Computed values

Compound & Symmetry & Case & Functional & Calculated maximum bandgap in the neighbourhood of the Fermi energy [eV] & Calculated ε(lowest unoccupied) − ε(highest occupied) [eV] \\
\hline
CdCN2 & R-3m & Al substituting for Cd, 1 in 8 & HSE & 2.721 & 0.000 \\